First-principles data

CaF2 (space group Fm-3m), interstitial H, charge +1, D2h symmetry, atom: the defect's H, with 2 F and 2 Ca as neighbours by r2SCAN -> d(H···F) to the closest acceptor that F–H points towards 1.13 angstrom, D···A distance (F–H···F, nearest acceptor faced by the bond) 2.25 angstrom, ∠F–H···F (nearest acceptor faced by F–H) 180 degrees